DFT results

CsCl-type IrAl(110) with 7.9 H atoms/nm², randomly deposited and annealed, mean over 2 configurations, 101 Å² surface unit cell; PBEsol + Boltzmann transport (remark: the same calculation in r2SCAN missed its lab check on pure metals; a wider cell would probably scatter more); 1 - p (0 for a specular surface) 0.417; dρ/d(1/t) per surface in the thick-film limit, averaged over transport directions 17.02 μΩ cm nm; resistivity increase due to surface scattering times film thickness, per surface, for thick films carrying current along [001] 11.87 μΩ cm nm; resistivity increase due to surface scattering times film thickness, per surface, for thick films carrying current along [1-10] 22.00 μΩ cm nm